PET-OMat-S (machine-learned potential) predicts that Cu3 Mo1 Te4 [P-43m] (remark: without LO-TO splitting) has a highest zone-center phonon frequency of 246 cm-1.